DFT results

Calculations on F_C-Ti_Si in 4H-silicon carbide (4H stacking, q = -1, on lattice sites C (4 × Si, d = 1.89 Å) and Si (4 × C, d = 1.89–1.90 Å)) with r²SCAN (remark: such values missed their lab check) yield an initial-state C 1s binding-energy shift from the perfect crystal (mean over 2 atoms 3.6 Å from the defect's centre, the lower in value of 2 sorts there) of -0.64 eV and an initial-state C 1s binding-energy shift from the perfect crystal (one atom 3.6 Å from the defect's centre, the higher in value of 2 sorts there) of -0.24 eV. Calculations on Sn_C-C_i in cubic carbon (C) (Fd-3m, cubic) (charge state -2) with r²SCAN (remark: such values missed their lab check; one k-point can split like atoms by about 0.3 eV) yield an initial-state C 1s binding-energy shift from the perfect crystal (one atom 1.1 Å from the defect's centre) of -4.89 eV, an initial-state C 1s binding-energy shift from the perfect crystal (one atom 1.2 Å from the defect's centre) of -6.86 eV, an initial-state C 1s binding-energy shift from the perfect crystal (one atom 1.3 Å from the defect's centre) of -5.99 eV, an initial-state C 1s binding-energy shift from the perfect crystal (mean over 2 atoms 2.1 Å from the defect's centre) of -2.00 eV, an initial-state C 1s binding-energy shift from the perfect crystal (mean over 2 atoms 2.2 Å from the defect's centre) of -2.43 eV and an initial-state C 1s binding-energy shift from the perfect crystal (mean over 2 atoms 2.6 Å from the defect's centre, the lower in value of 2 sorts there) of -3.08 eV.